Compound, Symmetry, Theory, Remark, Formation energy [eV per atom], measured
trigonal Cu2 Ge2 La1 Mg1, No. 164, HSE06, doubtful: it includes the strain energy of another functional's geometry, -0.5, -
tetragonal Ca1 Hf1 Sb1, No. 129, PET-OMAD-S (machine-learned potential), -, -0.7, -
ScZr2Ge6, P6/mmm, r2SCAN, -, -0.2, -
orthorhombic K2 O1, No. 62, r2SCAN, -, -1.2, K2 O1 (Fm-3m): formation enthalpy -361.5 kJ/mol (298 K)
CdHe2TiF6, Fm-3m, r2SCAN, -, -2.6, -
orthorhombic Ge3 Mo1 Pd3 Ti2, No. 38, r2SCAN, -, -0.5, -
antifluorite Mg2Ge, No. 225, LDA, -, -0.3, formation enthalpy -27.53 kcal/mol (298 K)
tetragonal Hf2 In1 Zr1, No. 123, TM, -, -0.1, -